Computed values

compound & symmetry & theory & result \\
\hline
BiSb3 & R-3m & r²SCAN+rVV10 & states at Fermi level with spin-orbit coupling 0.10 per eV per atom \\
V2TiAg2Te6 & C2/m & r²SCAN+rVV10 & states at Fermi level with spin-orbit coupling 0.25 per eV per atom \\
YbCr2Al20 & Fd-3m & DFT (r2SCAN) & states at Fermi level with spin-orbit coupling 0.39 per eV per atom \\
AuAg2F6 & P21/c & DFT (r2SCAN) & states at Fermi level with spin-orbit coupling 0.15 per eV per atom \\
AlAuCu4 & C2/m & DFT (r2SCAN) & states at Fermi level with spin-orbit coupling 0.30 per eV per atom \\
GaZn2Au4Sr2 & I4/mmm & DFT (r2SCAN) & states at Fermi level with spin-orbit coupling 0.37 per eV per atom \\
Hf4NiCuP2 & Pm & DFT (r2SCAN) & states at Fermi level with spin-orbit coupling 0.62 per eV per atom; cohesive energy with spin-orbit coupling 5.86 eV/atom \\
SnNiCa & P4/nmm & DFT (r2SCAN) & states at Fermi level with spin-orbit coupling 0.72 per eV per atom \\